First-principles data

When IrRhNi2Al4 (R-3m) is calculated with HSE, the calculated electronic band gap is 0.00 eV. We ran GGA-PBEsol on tetragonal Sc$_{2}$AuAl$_{4}$Ge$_{2}$ (I4/mmm) and found that its mean density of states in a window of roughly ±0.2 eV centred on E$_{F}$ is 0.391 states/eV per atom. We ran HSE on rhombohedral LuRbO$_{2}$ (R$\bar{3}$m) (lattice fixed to that of LuAuO$_{2}$) and found that its calculated electronic band gap is 1.38 eV. We ran AM05 on trigonal CdHg$_{2}$ZnS$_{4}$ (P3m1) and found that its calculated minimum direct band gap is 0.356 eV. We ran r2SCAN+D3(BJ) on C4Se6 (P21/c) (remark: doubtful) and found that its electron effective mass m* is 1.39 m0. We ran r2SCAN+D3(BJ) on C10H6Tl2F4N4 (C2/m) and found that its frequency of the lowest Γ-point optical mode (negative values denote imaginary frequencies) is 18.93 1/cm. When triclinic C$_{8}$H$_{9}$N$_{3}$O$_{2}$S$_{2}$ (P$\bar{1}$) is calculated with rVV10, the incompressibility is 16 GPa. We ran HSE on InLu5N6 (C2/m) (remark: doubtful: it includes the strain energy of another functional's geometry) and found that its enthalpy of formation is -1.52 eV atom⁻¹.